Computed values

Crystal & System & Theory & Remark & Removal energy at the easiest site found, with any ligands taken from the surface [eV] \\
\hline
initially bare Si(111), with adatoms and rest atoms (2×2), after adsorbing 15.6 Br per nm² & removal of one surface atom as SiBr4(g), 1.53 nm² cell & rev-vdW-DF2//r2SCAN+rVV10 & not checked against measurements; a rebuilt layer, which a real surface needn't reach; an upper bound & 1.01 \\